Calculated properties

hexagonal Zr2NiAs2 (space group P63/mmc) was studied in MS-PBEl, where its volume equals 17.4 Å³/atom. Within DFT (LDA), FeCo9Pt2 (space group P3m1) is found to have a net moment of 1.45 μB/atom. Within r2SCAN+D3(BJ), trigonal Sn3Pt2Te10 (space group P-3m1) is found to have a theoretical band gap of 0.00 eV. Within hybrid DFT (HSE06), tetragonal Cs2K2Mg4Sb3As (space group I4mm) is found to have an elastic constant C13 of 10.97 GPa, an elastic constant C33 of 19.37 GPa, an elastic constant C44 of 8.04 GPa, a Poisson's ratio (Hill average) of 0.229, a longitudinal speed of sound in a polycrystal of 3.102 km/s and a transverse speed of sound in a polycrystal of 1.840 km/s.